Calculated properties

Formula & Space group & Method & Calculated minimum vertical band gap [eV] \\
\hline
Cs3NaSe & Pm-3m & HSE06 hybrid DFT & 0.895 \\
Rb2KCl3 & P-3m1 & DD-RSH-CAM & 8.711 \\